First-principles data

CaBi<sub>2</sub>O<sub>6</sub> [P-31m], ε<sub>biax</sub> = +1% in the (10-10) plane by mBJ -> mean electron effective mass 0.57 electron masses
C4H12Sn [Pnma] by r2SCAN+D3(BJ) -> mean electron effective mass 0.53 electron masses
MgZrCoIn [F-43m] by HSEsol -> mean electron effective mass 1.01 electron masses
ordered Mg<sub>0.5</sub>Hg<sub>0.25</sub>Zn<sub>0.25</sub>Se<sub>0.75</sub>S<sub>0.25</sub> [Cm], pressurized to 4.5 GPa by GLLB-SC -> mean electron effective mass 0.19 electron masses
C<sub>4</sub>H<sub>8</sub>N<sub>10</sub>S<sub>8</sub> [P-1] by rev-vdW-DF2 (remark: doubtful) -> mean electron effective mass 1.90 electron masses
YAuSnS3 [Cmcm] by WC (remark: doubtful) -> mean electron effective mass 0.42 electron masses
AgCNSe [Pnnm], ε<sub>biax</sub> = +2.4% in the (010) plane by DFT-PBEsol -> mean electron effective mass 0.43 electron masses
SrGe2I6 [C2/m], +2% biaxial strain in the (001) plane, other dimensions held by r2SCAN+rVV10 -> mean electron effective mass 0.52 electron masses
BaSr<sub>2</sub>MgTe<sub>4</sub> [P2/m] by hybrid DFT (HSE06) (remark: doubtful) -> mean electron effective mass 0.19 electron masses
RbK4AuAs2 (rubidium potassium gold arsenide) [#166] by DFT (r2SCAN) -> mean electron effective mass 0.25 electron masses
HgWO4 [I41/a] by WC -> mean electron effective mass 0.56 electron masses
MgBeCd<sub>2</sub>Te<sub>4</sub> [P3m1], constrained to the MgBeZn<sub>2</sub>Te<sub>4</sub> lattice by DFT-PBEsol (remark: doubtful) -> mean electron effective mass 0.15 electron masses
Ag<sub>2</sub>SnS<sub>2</sub>Te [Imm2] by MGGAC -> mean electron effective mass 0.16 electron masses
Mg<sub>2</sub>YPO<sub>6</sub> [R3] by rSCAN -> mean electron effective mass 1.26 electron masses
ordered Mg<sub>0.25</sub>Cd<sub>0.75</sub>S<sub>0.5</sub>Se<sub>0.5</sub> [Fmm2] by DFT (r2SCAN) -> mean electron effective mass 0.17 electron masses
SnO [Pmn21] by TASK -> mean electron effective mass 0.38 electron masses
Li<sub>2</sub>MnSiSe<sub>4</sub> [I-42m], ε<sub>biax</sub> = +2.25% in the (001) plane by PBEsol+SOC -> mean electron effective mass 1.74 electron masses
Ga<sub>2</sub>Te<sub>5</sub> [I4/m], +1% [100] uniaxial strain by MS-PBEl (remark: doubtful) -> mean electron effective mass 0.20 electron masses
As<sub>2</sub>SSe<sub>2</sub> [C2/m], pressurized to 0.5 GPa by rev-vdW-DF2 -> mean electron effective mass 0.13 electron masses
SiO2 [Cc], +3% shear strain between [010] and [001] by hybrid DFT (HSE06) -> mean electron effective mass 0.57 electron masses [experiment: SiO2 (amorphous): electron mass 0.5 m_e (film, tunnelling effective mass, thermally grown thin oxide, Fowler-Nordheim tunnelling)]
MgZrSi<sub>2</sub>O<sub>7</sub> [C2] by DFT-PBEsol -> mean electron effective mass 1.22 electron masses
KSbF6 [R-3] by PBEsol+SOC -> mean electron effective mass 0.86 electron masses
Zn<sub>3</sub>STe<sub>2</sub> [P3m1], +1% [1-100] uniaxial strain by GLLB-SC -> mean electron effective mass 0.15 electron masses
ordered Sc<sub>0.375</sub>Ga<sub>0.125</sub>Al<sub>0.5</sub>N [Cm], (010)-plane biaxial strain: +2%, cell clamped out of plane by DFT (r2SCAN) -> mean electron effective mass 0.33 electron masses